Calculated properties

formula & symmetry & method & result \\
\hline
tetragonal La$_{2}$Pd$_{4}$Sn$_{3}$Ge & P$\bar{4}$m2, No. 115 & DFT-r2SCAN & reflectance at 450 nm 32 %; reflectance at 550 nm 53 %; reflectance at 633 nm 55 %; reflectance at 650 nm 56 % \\
monoclinic BaAg$_{2}$Se$_{2}$ & C2/c, No. 15 & DFT-HSE06 & calculated energy gap 1.93 eV \\
trigonal BaGeIrO$_{6}$ & P312, No. 149 & DFT-HSE06 & calculated direct gap E$_{g}$^dir 1.72 eV \\
monoclinic Sr$_{5}$Ag$_{2}$Bi$_{5}$ & C2/m, No. 12 & r2SCAN+rVV10 & principal EFG component V$_{zz}$ at the Ag site 13.2 ×10²¹ V/m²; EFG asymmetry parameter η at the Ag site 0.17 \\